Simulation summary

| compound | symmetry | system | functional | remark | result | observed |
|---|---|---|---|---|---|---|
| rhombohedral Hf3Si3N8 | R3 | N-site Ge (GeN) (next to 2 Si), 1-in-16 replacement | DFT (LDA) | doubtful: the moment doesn't fit the electron count, so bands are partly filled on this k-mesh | computed widest gap near the Fermi level 1.244 eV; computed gap between filled and empty levels 0.000 eV | - |
| In4P3As | Cm | (010) surface, 6.3 Å film | DFT (r2SCAN) | - | computed band gap 1.49 eV | - |
| ScGaN2 | P3m1 | neutral N interstitial, 36-atom cell | DFT (r2SCAN) | - | computed widest gap near the Fermi level 0.877 eV; computed gap between filled and empty levels 0.877 eV | - |
| In3GaAlP5 | R3m | (11-20) surface, 8.1 Å film | DFT (r2SCAN) | - | mean distance to the nearest neighbour 2.412 Å; distance between the film's outermost nuclei 6.829 Å; shortest distance between two atoms 2.319 Å | - |
| LiGaS2 | I-42d | (110) surface, 10.0 Å film | optB88-vdW | - | computed band gap 2.74 eV | bulk LiGaS2 (Pna21): band gap = 4.15 eV |
| 6R-CaGe2 | R-3m | (11-20) surface, 4.0 Å film | LAK | - | work function 3.86 eV | - |
| orthorhombic AlOF (aluminium oxyfluoride) | Pmmn | free-standing 2D crystal, 2-layer stack | PBE0@PBE | - | computed smallest direct gap 8.153 eV | - |
| orthorhombic Pt2Pd4Si3 | Amm2 | Pd-site Au (AuPd) (site 1 of 3), 1-in-16 replacement | LAK | - | density of states within about 0.4 eV of the Fermi level 0.159 states/eV per atom | - |
| SnPtSSe3 | P3m1 | P substituting for Se (site 1 of 3), 1 in 12 | r2SCAN+rVV10 | - | density of states within about 0.4 eV of the Fermi level 0.190 states/eV per atom | - |
| monoclinic PtPdSe4 | P2_1/c | (010) facet, 11.8 Å slab | DFT-PBEsol | - | mean distance to the nearest neighbour 2.388 Å; distance between the film's outermost nuclei 10.69 Å; shortest distance between two atoms 2.367 Å | - |
| rhombohedral InGaS3 | R3c | (11-20) facet, 12.7 Å slab | DFT-PBEsol | - | mean distance to the nearest neighbour 2.310 Å; distance between the film's outermost nuclei 13.11 Å; shortest distance between two atoms 2.232 Å | - |
| Hf3WSi8 | Amm2 | - | PW91 | - | density of states within about 0.4 eV of the Fermi level 0.402 states/eV per atom | - |
| orthorhombic Hg2GeO4 | Fddd | free-standing 2D crystal, 2-layer stack | HSE06@PBE | - | computed smallest direct gap 4.145 eV | - |
| rock-salt tin monoselenide | Fm-3m | - | DFT-PBEsol | - | computed band gap 0.00 eV | SnSe (orthorhombic distorted rocksalt): band gap = 0.9 eV |
| trigonal Cs2PtC2 | P-3m1 | (11-20) facet, 5.6 Å slab | HSE06@PBE | - | electron affinity 0.61 eV | - |
| orthorhombic LaVN2F2 | Imma | - | DFT-PBEsol | - | lattice constant a 7.327 Å; lattice constant b 7.785 Å; lattice constant c 6.689 Å; density 4.454 g/cm³; mean distance to the nearest neighbour 1.879 Å; shortest distance between two atoms 1.664 Å | - |